{"formula": "Ge-Ge bond cleavage in Ge(GeH3)(OH)2-GeH3 (a cluster model of germanium) by HF2⁻ in aqueous solution", "case": "direct reaction in 1 M etchant without forming an adduct, 2 extra explicit solvent waters", "xc": "PBE0-D3(BJ)/SMD//B3LYP-D4", "remark": "this method missed its lab check; ωB97M-V's barriers for Ge and SiGe are far above those from measured etch rates", "ΔG‡ at 25 °C (maximum rise in G from the reactants or any prior minimum) [kJ/mol]": 119.5, "log10(k_Eyring/s⁻¹) per bond at 25 °C with 1 mol/L etchant": -8.1}
{"formula": "wet-etch reaction in which aqueous F⁻ breaks the Si-Si bond of silicon modeled as a Si(SiH3)F2-SiH3 cluster", "case": "associative pathway, 6 additional explicit waters, etchant concentration 1 mol/L", "xc": "r²SCAN-D4/SMD//B3LYP-D4", "remark": "this method missed its lab check", "ΔG‡ at 25 °C (maximum rise in G from the reactants or any prior on- or off-path minimum) [kJ/mol]": 59.5, "log10(k_Eyring/s⁻¹) per bond at 25 °C with 1 mol/L etchant": 2.4}
{"formula": "aqueous-phase scission of the gallium–antimony bond in GaCl2(H2O)-SbH2 (a molecular model for GaSb) by HCl", "case": "3 further explicit waters, etchant at 1 mol/L, its parts already together, a second alternative to the lowest path found, a path on which the metal first binds the new group", "xc": "LC-ωPBE-D3(BJ)/SMD//B3LYP-D4", "remark": "this method missed its lab check; the vibrations don't confirm a saddle; the metal has fewer neighbors than in many solids, so may react far more easily than its film; the metal may hold too few waters; ωB97M-V's barriers on metals are below measured ones", "ΔG‡ at 25 °C (maximum rise in G from the reactants or any prior minimum) [kJ/mol]": 59.4}
{"formula": "aqueous-phase Si-H bond rupture in the silicon model Si(SiH3)F2-H by H3O⁺-driven acid hydrolysis", "case": "associative pathway, 3 additional explicit waters, etchant concentration 1 mol/L", "xc": "PBE0-D3(BJ)/SMD//B3LYP-D4", "remark": "this method missed its lab check; probably too high, as the hydronium must stay beside the bond", "ΔG‡ at 25 °C (maximum rise in G from the reactants or any prior minimum) [kJ/mol]": 90.8, "log10(k_Eyring/s⁻¹) per bond at 25 °C with 1 mol/L etchant": -3.1}
{"formula": "aqueous Cd–S oxidation reaction between H2O2 and the Cd(OH)(H2O)2–SH molecular cluster model of CdS", "case": "pathway other than the lowest located, oxidation via two or more elementary steps, 3 additional waters treated explicitly, 1 molar etchant", "xc": "ωB97M-V/SMD//B3LYP-D4", "remark": "this method missed its lab check; a structure keeps a stray imaginary mode; probably too high, as this functional overestimates saddles with a long O-O bond; the metal has fewer neighbors than in many solids, so may react far more easily than its film; the metal may hold too few waters; ωB97M-V's barriers on metals are below measured ones", "ΔG‡ at 25 °C (maximum rise in G from the reactants or any prior minimum) [kJ/mol]": 135.3}
{"formula": "aqueous-phase scission of the indium–oxygen bond in InCl2(H2O)-OIn(OH)2(H2O) (a molecular model for In2O3) by HCl", "case": "3 extra explicit H2O, [etchant] = 1 M (pre-associated), not the lowest path found, metal first coordinates the incoming group", "xc": "ωB97M-V/C-PCM//B3LYP-D4", "remark": "this method missed its lab check; the metal has fewer neighbors than in many solids, so may react far more easily than its film; the metal may hold too few waters; ωB97M-V's barriers on metals are below measured ones; forms with a further bridge, which can be much lower, were left out", "ΔG‡ at 25 °C (maximum rise in G from the reactants or any prior minimum) [kJ/mol]": 63.1}
{"formula": "Si–C cleavage reaction Si(OSiH3)2(OH)–CH3 + F⁻ + NH4⁺ in water (cluster model of low-k OSG)", "case": "3 more waters included explicitly, 1 mol dm⁻³ etchant with its components already associated, proceeds directly with no adduct", "xc": "r²SCAN-D4/SMD//B3LYP-D4", "remark": "this method missed its lab check", "ΔG‡ at 25 °C (maximum rise in G from the reactants or any prior minimum) [kJ/mol]": 164.4, "log10(k_Eyring/s⁻¹) per bond at 25 °C with 1 mol/L pre-associated etchant": -16.0}
{"formula": "H3PO4/H3O⁺ etching step on Si(OH)2-O in the Si(OH)2O(SiH2O)3 ring model of SiO2, cleaving its Si-O bond in water", "case": "associative route in 1 M pre-associated etchant with 3 extra explicit solvent waters, an alternative to the lowest-lying route located", "xc": "ωB97M-V/SMD//B3LYP-D4", "remark": "this method missed its lab check", "ΔG‡ at 25 °C (maximum rise in G from the reactants or any prior minimum) [kJ/mol]": 73.7}
{"formula": "Si–Si bond cleavage in the silicon cluster model SiH(SiH3)F-SiH3 by OH⁻ in the presence of N(CH3)4⁺ in aqueous solution", "case": "3 additional explicit water molecules, 1 M preassociated etchant, associative pathway", "xc": "LC-ωPBE-D3(BJ)/SMD//B3LYP-D4", "remark": "this method missed its lab check", "ΔG‡ at 25 °C (maximum rise in G from the reactants or any prior minimum) [kJ/mol]": 45.4, "log10(k_Eyring/s⁻¹) per bond at 25 °C with 1 mol/L pre-associated etchant": 4.8}
{"formula": "aqueous-phase oxidation of Si(GeH3)(OH)2-GeH3 (a cluster representing SiGe) at the Si-Ge bond by the HO2⁻ ion", "case": "stepwise oxidation, etchant concentration 1 mol/L, no extra explicit H2O", "xc": "r²SCAN-D4/SMD//B3LYP-D4", "remark": "this method missed its lab check; with so few waters the barrier may be far off; ωB97M-V's barriers for Ge and SiGe are far above those from measured etch rates", "ΔG‡ at 25 °C (maximum rise in G from the reactants or any prior minimum) [kJ/mol]": 36.7, "log10(k_Eyring/s⁻¹) per bond at 25 °C with 1 mol/L etchant": 6.4}
{"formula": "silicon–carbon bond cleavage by H3PO4 under aqueous conditions for SiC or SiCO modeled as the cluster SiF3-CH2SiH3", "case": "3 additional explicit water molecules, 1 M etchant, associative pathway, not the lowest path found", "xc": "LC-ωPBE-D3(BJ)/SMD//B3LYP-D4", "remark": "this method missed its lab check", "ΔG‡ at 25 °C (maximum rise in G from the reactants or any prior minimum) [kJ/mol]": 152.5}